* orthorhombic Sn6Zn3Sr2 (space group Cmcm): HSEsol calculated energy band gap 0.00 eV